PET-OMat-S (machine-learned potential) run on AuNiS2 in P63/mmc finished: frequency of the lowest Γ-point optical mode (negative values denote imaginary frequencies) = 39.39 cm⁻¹